Computed values

tantalum trialuminide (TaAl3) in I4/mmm (tI8 D0₂₂, stretched along [100] under uniaxial stress) was studied in DFT-r2SCAN, where its length of the most stretched Ta–Al bond at 0% tensile strain equals 2.861 angstrom, its length of the most stretched Ta–Al bond at 1% tensile strain equals 2.872 angstrom, its length of the most stretched Ta–Al bond at 2.5% tensile strain equals 2.891 angstrom, its length of the most stretched Ta–Al bond at 5% tensile strain equals 2.924 angstrom, its length of the most stretched Ta–Al bond at 7.5% tensile strain equals 2.958 angstrom and its length of the most stretched Ta–Al bond at 10% tensile strain equals 2.994 angstrom. An Al atom (bonded to 4 O at 1.70 to 1.83 Å; 2.5 Å from the defect's centre; 4.5 Å into the amorphous Al2O3 from the interface at the Ga face (0001) of Al0.25Ga0.75N) at interstitial H (charge -1; 3.4 Å into the amorphous Al2O3 from the interface at the Ga face (0001) of Al0.25Ga0.75N) in a stack of Al2O3 on (0001) Al0.25Ga0.75N was studied in r2SCAN ΔSCF on HSE06 geometries (remark: atoms' shifts narrowly missed their lab check; one small model of the interface; the glass has partly ordered; the frozen core made Al's shifts 12% off in test molecules; includes this model's interface dipole), where its Al 2p BE shift (reference: mean line position inside defect-free Al0.25Ga0.75N) equals 0.47 eV.